The reaction O-H* + Ru(EtCp)2 → O-Ru(EtCp)* + EtCpH (Ru(EtCp)2 = bis(ethylcyclopentadienyl)ruthenium) at a full inhibitor layer of bis(dimethylamino)dimethylsilane (bound by SiMe2(NMe2)2 + H* → SiC4H12N* + C2H7N; 1.8 per nm²) on amorphous Al2O3 with 7.2 OH per nm² (1.11 nm² cell, gas at 10 Pa) was studied in transition-state theory on rev-vdW-DF2//r2SCAN+rVV10 (remark: not checked against measurements; one patch of a glass that a learned potential made; the slab has a lower form; with estimated vibrations), where its base-10 logarithm of the per-site net rate in s⁻¹ at 150 °C, assuming no competing reactions equals -36.1, its base-10 logarithm of the per-site net rate in s⁻¹ at 250 °C, assuming no competing reactions equals -29.7 and its base-10 logarithm of the per-site net rate in s⁻¹ at 350 °C, assuming no competing reactions equals -25.3.

Within transition-state theory on rev-vdW-DF2//r2SCAN+rVV10, the reaction HfCp(NMe2)3 → C11H22HfN3* + H* (by C-H scission; HfCp(NMe2)3 = (cyclopentadienyl)tris(dimethylamido)hafnium) at a full inhibitor layer of iodoethane (bound by EtI → C2H4* + I* + ½ H2; 2.5 per nm²) on clean (0001) facet of Ru (supercell area 1.57 nm², p_gas = 10 Pa) (remark: not checked against measurements; a product has no bond to the surface, and might desorb; an unconfirmed saddle; assumes that the H is carried off; with estimated vibrations) is found to have a base-10 logarithm of the per-site net rate in s⁻¹ at 150 °C, assuming no competing reactions of -6.2, a base-10 logarithm of the per-site net rate in s⁻¹ at 250 °C, assuming no competing reactions of -6.4 and a base-10 logarithm of the per-site net rate in s⁻¹ at 350 °C, assuming no competing reactions of -6.4.

The reaction O-H* + Ru(tmm)(CO)3 → O-Ru(CO)3(tmm·H)* (Ru(tmm)(CO)3 = tricarbonyl(trimethylenemethane)ruthenium) on amorphous Ta2O5 with 4.7 OH per 100 Å² of surface (supercell area 1.27 nm², p_gas = 10 Pa) was studied in transition-state theory on HSE06-D3(BJ)//r2SCAN+rVV10 (remark: r2SCAN+rVV10 missed its lab check on sticking probabilities; a lower path may exist; one patch of a glass that a learned potential made; the product can fall back, so it assumes a further step that takes 1 s; the slab has a lower form), where its base-10 logarithm of the per-site net rate in s⁻¹ at 150 °C, assuming no competing reactions equals -3.9, its base-10 logarithm of the per-site net rate in s⁻¹ at 250 °C, assuming no competing reactions equals -5.9, its base-10 logarithm of the per-site net rate in s⁻¹ at 350 °C, assuming no competing reactions equals -7.2 and its base-10 logarithm of the per-site net rate in s⁻¹ at 450 °C, assuming no competing reactions equals -8.2.

Within transition-state theory on rev-vdW-DF2//r2SCAN+rVV10, the reaction O-[C3H9Si]* + Zr(NMe2)4 → O-Zr(NMe2)3* + [C3H9Si]NMe2 (Zr(NMe2)4 = tetrakis(dimethylamido)zirconium) at a full inhibitor layer of (dimethylamino)trimethylsilane (bound by SiMe3(NMe2) + H* → SiC3H9* + C2H7N; 3.0 per nm²) on hydroxylated monoclinic ZrO2(-111), with 4.5 bridging OH per nm² (1.33 nm² cell, gas at 10 Pa) (remark: not checked against measurements; a higher saddle may lie on the way; from a constrained structure, not a true saddle; with estimated vibrations) is found to have a base-10 logarithm of the per-site net rate in s⁻¹ at 150 °C, assuming no competing reactions of -46.1, a base-10 logarithm of the per-site net rate in s⁻¹ at 250 °C, assuming no competing reactions of -38.9 and a base-10 logarithm of the per-site net rate in s⁻¹ at 350 °C, assuming no competing reactions of -34.0.

The reaction HfCp(OMe)3 → Hf(OMe)3* + C5H5* (HfCp(OMe)3 = (cyclopentadienyl)trimethoxohafnium) on clean (0001) facet of Co (supercell area 0.84 nm², p_gas = 10 Pa) was studied in transition-state theory on r2SCAN+rVV10 (remark: this method missed its lab check on sticking probabilities; crowded by its periodic images; the product can fall back, so it assumes a further step that takes 1 s; the saddle covers only part of the step; the saddle may be that of another motion; with estimated vibrations), where its base-10 logarithm of the per-site net rate in s⁻¹ at 150 °C, assuming no competing reactions equals 4.0, its base-10 logarithm of the per-site net rate in s⁻¹ at 250 °C, assuming no competing reactions equals 4.0, its base-10 logarithm of the per-site net rate in s⁻¹ at 350 °C, assuming no competing reactions equals 2.8 and its base-10 logarithm of the per-site net rate in s⁻¹ at 450 °C, assuming no competing reactions equals 0.1.

The reaction [CHO2]* + HfCp(NMe2)3 → NMe2* + [CHO2]Hf(C5H5)(NMe2)2* (HfCp(NMe2)3 = (cyclopentadienyl)tris(dimethylamido)hafnium) at a full inhibitor layer of HCOOH (bound by HCOOH → CHO2* + ½ H2; 6.7 per nm²) on clean (111) facet of Cu (supercell area 1.48 nm², p_gas = 10 Pa) was studied in transition-state theory on optB88-vdW//r2SCAN+rVV10 (remark: not checked against measurements; a lower path may exist; a surface atom is drawn up, over an unknown barrier; an unconfirmed saddle; the product can fall back, so it assumes a further step that takes 1 s; with estimated vibrations), where its base-10 logarithm of the per-site net rate in s⁻¹ at 150 °C, assuming no competing reactions equals -9.2, its base-10 logarithm of the per-site net rate in s⁻¹ at 250 °C, assuming no competing reactions equals -10.4 and its base-10 logarithm of the per-site net rate in s⁻¹ at 350 °C, assuming no competing reactions equals -11.2.

Within transition-state theory on optB88-vdW//r2SCAN+rVV10, the reaction O-H* + MoCp2H2 → O-MoH(C5H5)2* + H2 (MoCp2H2 = bis(cyclopentadienyl)dihydridomolybdenum) at a full inhibitor layer of (dimethylamino)trimethylsilane (bound by SiMe3(NMe2) + H* → SiC3H9* + C2H7N; 2.8 per nm²) on amorphous SiO2 with 4.1 OH per 100 Å² of surface (supercell area 1.45 nm², p_gas = 10 Pa) (remark: not checked against measurements; from a constrained structure, not a true saddle; one patch of a glass that a learned potential made; the slab has a lower form; with estimated vibrations) is found to have a base-10 logarithm of the per-site net rate in s⁻¹ at 150 °C, assuming no competing reactions of -33.8, a base-10 logarithm of the per-site net rate in s⁻¹ at 250 °C, assuming no competing reactions of -27.4 and a base-10 logarithm of the per-site net rate in s⁻¹ at 350 °C, assuming no competing reactions of -23.1.

Within transition-state theory on r2SCAN+rVV10, the reaction Ge-H* + SiMe3(NMe2) → Ge-SiMe3* + HNMe2 (SiMe3(NMe2) = (dimethylamino)trimethylsilane) on Si0.5Ge0.5(100), with OH on each dimer's Si and H on its Ge, on alternate sides of the row (1.22 nm² cell, gas at 10 Pa) (remark: this method missed its lab check on sticking probabilities; one random arrangement of the alloy; with estimated vibrations) is found to have a base-10 logarithm of the per-site net rate in s⁻¹ at 150 °C, assuming no competing reactions of -7.7, a base-10 logarithm of the per-site net rate in s⁻¹ at 250 °C, assuming no competing reactions of -6.7, a base-10 logarithm of the per-site net rate in s⁻¹ at 350 °C, assuming no competing reactions of -6.0 and a base-10 logarithm of the per-site net rate in s⁻¹ at 450 °C, assuming no competing reactions of -5.4.

The reaction Ru(tmm)(CO)3 → Ru(tmm)(CO)2* + CO* (Ru(tmm)(CO)3 = tricarbonyl(trimethylenemethane)ruthenium) at a full inhibitor layer of benzenethiol (bound by PhSH → C6H5S* + ½ H2; 2.8 per nm²) on clean (100) surface of TiN (supercell area 1.78 nm², p_gas = 10 Pa) was studied in transition-state theory on rev-vdW-DF2//r2SCAN+rVV10 (remark: not checked against measurements; a higher saddle may lie on the way; from a constrained structure, not a true saddle; its electronic state is in doubt; other bonds change too; the product can fall back, so it assumes a further step that takes 1 s; with estimated vibrations), where its base-10 logarithm of the per-site net rate in s⁻¹ at 150 °C, assuming no competing reactions equals -17.1, its base-10 logarithm of the per-site net rate in s⁻¹ at 250 °C, assuming no competing reactions equals -16.4 and its base-10 logarithm of the per-site net rate in s⁻¹ at 350 °C, assuming no competing reactions equals -16.0.

Within transition-state theory on optB88-vdW//r2SCAN+rVV10, the reaction C5H7O2* + H2 → Hacac + H* at a full inhibitor layer of acetylacetone (enol) (bound by Hacac → C5H7O2* + ½ H2; 2.7 per nm²) on clean (110) facet of W (supercell area 1.48 nm², p_gas = 10 Pa) (remark: r2SCAN+rVV10 missed its lab check on layers' densities and losses; the loss may only thin the layer) is found to have a base-10 logarithm of the per-site net rate in s⁻¹ at 150 °C, assuming no competing reactions of -17.8, a base-10 logarithm of the per-site net rate in s⁻¹ at 250 °C, assuming no competing reactions of -11.5, a base-10 logarithm of the per-site net rate in s⁻¹ at 350 °C, assuming no competing reactions of -8.1 and a base-10 logarithm of the per-site net rate in s⁻¹ at 450 °C, assuming no competing reactions of -5.7.

The reaction [C2H3O2]* + Ru(chd)(CO)3 → [C2H3O2]Ru(chd)(CO)2* + CO (Ru(chd)(CO)3 = tricarbonyl(1,3-cyclohexadiene)ruthenium) at a full inhibitor layer of acetic acid (bound by AcOH + NH2* → C2H3O2* + NH3; 4.3 per nm²), less one molecule per cell, on a-Si3N4 surface bearing 4.3 NH2 groups and 4.3 NH groups per nm² (supercell area 1.16 nm², p_gas = 10 Pa) was studied in transition-state theory on ωB97M-V//r2SCAN+rVV10 (remark: not checked against measurements; from a constrained structure, not a true saddle; its edge-sharing tetrahedra may be unusually reactive; one patch of a glass that a learned potential made; the separated products may be too high; the slab has a lower form; with estimated vibrations), where its base-10 logarithm of the per-site net rate in s⁻¹ at 150 °C, assuming no competing reactions equals -14.2, its base-10 logarithm of the per-site net rate in s⁻¹ at 250 °C, assuming no competing reactions equals -11.6 and its base-10 logarithm of the per-site net rate in s⁻¹ at 350 °C, assuming no competing reactions equals -9.8.

Within transition-state theory on optB88-vdW//r2SCAN+rVV10, the reaction C4H9S* + H2O → BuSH + OH* at a full inhibitor layer of butanethiol (bound by BuSH + OH* → C4H9S* + H2O; 3.3 per nm²) on amorphous HfO2 with 6.7 OH per nm² (1.19 nm² cell, gas at 10 Pa) (remark: r2SCAN+rVV10 missed its lab check on layers' densities and losses; an upper limit; from a constrained structure, not a true saddle; one patch of a glass that a learned potential made; with estimated vibrations) is found to have a base-10 logarithm of the per-site net rate in s⁻¹ at 150 °C, assuming no competing reactions of -0.4, a base-10 logarithm of the per-site net rate in s⁻¹ at 250 °C, assuming no competing reactions of 0.3, a base-10 logarithm of the per-site net rate in s⁻¹ at 350 °C, assuming no competing reactions of 0.8 and a base-10 logarithm of the per-site net rate in s⁻¹ at 450 °C, assuming no competing reactions of 1.2.

The reaction O-H* + SiMe3(NMe2) → O-SiMe3* + HNMe2 (SiMe3(NMe2) = (dimethylamino)trimethylsilane) on a-Si2N2O with NH2, OH and NH surface densities of 1.7, 3.4 and 3.4 nm⁻² (supercell area 1.18 nm², p_gas = 10 Pa) was studied in transition-state theory on optB88-vdW//r2SCAN+rVV10 (remark: r2SCAN+rVV10 missed its lab check on sticking probabilities; its edge-sharing tetrahedra may be unusually reactive; one patch of a glass that a learned potential made; the slab has a lower form), where its base-10 logarithm of the per-site net rate in s⁻¹ at 150 °C, assuming no competing reactions equals 1.3, its base-10 logarithm of the per-site net rate in s⁻¹ at 250 °C, assuming no competing reactions equals 0.6, its base-10 logarithm of the per-site net rate in s⁻¹ at 350 °C, assuming no competing reactions equals 0.1 and its base-10 logarithm of the per-site net rate in s⁻¹ at 450 °C, assuming no competing reactions equals -0.3.

The reaction O-H* + Hf(MeCp)2Me2 → O-Hf(MeCp)2Me* + CH4 (Hf(MeCp)2Me2 = dimethylbis(methylcyclopentadienyl)hafnium) on W native oxide, modeled as a-WO3 with 4.1 OH/nm² (supercell area 1.46 nm², p_gas = 10 Pa) was studied in transition-state theory on HSE06-D3(BJ)//r2SCAN+rVV10 (remark: r2SCAN+rVV10 missed its lab check on sticking probabilities; one patch of a glass that a learned potential made), where its base-10 logarithm of the per-site net rate in s⁻¹ at 150 °C, assuming no competing reactions equals 4.1, its base-10 logarithm of the per-site net rate in s⁻¹ at 250 °C, assuming no competing reactions equals 4.1, its base-10 logarithm of the per-site net rate in s⁻¹ at 350 °C, assuming no competing reactions equals 4.0 and its base-10 logarithm of the per-site net rate in s⁻¹ at 450 °C, assuming no competing reactions equals 3.8.

Within transition-state theory on rev-vdW-DF2//r2SCAN+rVV10, the reaction HfCp2Cl2 → Hf(C5H5)Cl2* + C5H5* (with further changes of bonds; HfCp2Cl2 = dichlorobis(cyclopentadienyl)hafnium) on bare C54-TiSi2(001) (1.57 nm² cell, gas at 10 Pa) (remark: this method missed its lab check on sticking probabilities; a higher saddle may lie on the way; other bonds change too; the adsorbed molecule has a nearly broken bond; the saddle may be that of another motion; the slab has a lower form) is found to have a base-10 logarithm of the per-site net rate in s⁻¹ at 150 °C, assuming no competing reactions of 4.1, a base-10 logarithm of the per-site net rate in s⁻¹ at 250 °C, assuming no competing reactions of 4.1, a base-10 logarithm of the per-site net rate in s⁻¹ at 350 °C, assuming no competing reactions of 4.0 and a base-10 logarithm of the per-site net rate in s⁻¹ at 450 °C, assuming no competing reactions of 3.8.

The reaction [C4H9S]* + Hf(NMe2)4 → NMe2* + [C4H9S]Hf(NMe2)3 (Hf(NMe2)4 = tetrakis(dimethylamido)hafnium) at a full inhibitor layer of butanethiol (bound by BuSH + OH* → C4H9S* + H2O; 5.2 per nm²) on amorphous InGaZnO4 with 6.9 OH per 100 Å² of surface (supercell area 1.16 nm², p_gas = 10 Pa) was studied in transition-state theory on HSE06-D3(BJ)//r2SCAN+rVV10 (remark: not checked against measurements; a higher saddle may lie on the way; from a constrained structure, not a true saddle; one patch of a glass that a learned potential made; the separated products may be too high; the slab has a lower form; with estimated vibrations), where its base-10 logarithm of the per-site net rate in s⁻¹ at 150 °C, assuming no competing reactions equals -28.7, its base-10 logarithm of the per-site net rate in s⁻¹ at 250 °C, assuming no competing reactions equals -24.3 and its base-10 logarithm of the per-site net rate in s⁻¹ at 350 °C, assuming no competing reactions equals -21.3.